First-principles data

Task: estimate the r²SCAN+rVV10 result for C8H12N2O3 (P-1).
Answer: distance to the next valence band 0.26 eV

Q: What does r²SCAN give for SrCaF4 (R-3m)?
A: The distance to the next valence band is 0.06 eV.

Q: What does r²SCAN give for KLiCu2Se2 (P-3m1)?
A: The distance to the next valence band is 0.00 eV.

Q: What does r²SCAN+rVV10 give for Fr2NiSe2 (Immm)?
A: The distance to the next valence band is 0.53 eV.

Task: estimate the r²SCAN+rVV10 result for C12H10N6 (P-1).
Answer: distance to the next valence band 0.00 eV

Q: What does r²SCAN+rVV10 give for Na3PmBi2Te6 (C2/m)?
A: The distance to the next valence band is 0.11 eV.

Q: What does r²SCAN give for Na2W2O7 (Cmc21)?
A: The distance to the next valence band is 0.00 eV.

Q: What does r²SCAN+rVV10 give for CsTlHgCl6 (P312)?
A: The distance to the next valence band is 0.00 eV.

Q: What does r²SCAN+rVV10 give for RbK2AlAs2 (Ibam)?
A: The distance to the next valence band is 0.32 eV.

Q: What does r²SCAN+rVV10 give for NaTl3Ce2Se6 (C2/m)?
A: The distance to the next valence band is 0.40 eV.

Q: What does r²SCAN give for PmTiSbO6 (P-31c)?
A: The distance to the next valence band is 0.00 eV.

Q: What does r²SCAN+rVV10 give for RbMgAlCl6 (P-31c)?
A: The distance to the next valence band is 0.00 eV.